Calculated properties

According to r2SCAN+rVV10 shifted to the HSE06 gap, AgInGa2Br8 (P-3, no. 147) has a refractive index at 589 nm (across c) of 2.05 and a refractive index at 589 nm (along c) of 2.03.